We ran r2SCAN molecular dynamics on the recoil ejection of Co from the surface of clean (0001) surface of cobalt (outermost Co atom (9 Co–Co bonds to the surface) given a recoil energy of 6.708 eV along the outward normal, 0.63 nm² cell, 0 K, single trajectory) and found that its restoring force on Co at 12.77 fs is 1.19 eV/Å, its restoring force on Co at 23 fs is 1.77 eV/Å, its restoring force on Co at 36.3 fs is 2.11 eV/Å, its restoring force on Co at 48.68 fs is 2.05 eV/Å, its restoring force on Co at 65.88 fs is 1.83 eV/Å and its restoring force on Co at 86.93 fs is 1.42 eV/Å.